a free-standing (110) film of 6 cation layers cut from tetragonal (P42/nmc) ZrO2, indexed on a 3.6 × 3.6 × 5.2 Å cell, with 2 × (O replaced by 2 F) on each face per 26 Å² cell
functional: r2SCAN+rVV10
remark: not checked against measurements; the bare film is only metastable; it may have no barrier to the lower form; only metastable
energy of the exchange reaction between the bare film and HF, evolving H₂O, per O replaced by 2 F (negative if exothermic): -2.855 eV
Δ(E_vac − E_VBM) relative to the bare film (bulk VBM, mean of the two faces): 0.15 eV

a free-standing (100) film of 6 cation layers cut from polar orthorhombic (Pca21) Hf0.5Zr0.5O2, polar axis c, Hf and Zr in alternate planes, with 1 HCl taken up on each face per 26 Å² cell
functional: r2SCAN+rVV10
remark: not checked against measurements; the bare film is only metastable
energy of adsorption on the initially bare film, per HCl (negative when energetically favoured): -1.750 eV